Calculations on the reaction [C2H2N3]* + Ru(EtCp)2 → EtCp* + [C2H2N3]Ru(EtCp) (Ru(EtCp)2 = bis(ethylcyclopentadienyl)ruthenium) at a full inhibitor layer of 1,2,4-triazole (bound by triazole + OH* → C2H2N3* + H2O; 3.4 per nm²) on non-crystalline SiO2 with 4.1 surface OH groups per square nanometer (10 Pa gas pressure, 1.45 nm² cell) with transition-state theory on rev-vdW-DF2//r²SCAN+rVV10 (remark: not checked against measurements; a higher saddle may lie on the way; from a constrained structure, not a true saddle; one patch of a glass that a learned potential made; the slab has a lower form; with estimated vibrations) yield a Arrhenius activation energy of the reaction from the adsorbed state (250 °C) of 3.11 eV, a log10 of the rate constant of the reaction from the adsorbed state in s⁻¹ (250 °C) of -18.8 and a log10 of the reaction probability per collision (250 °C) of -31.3.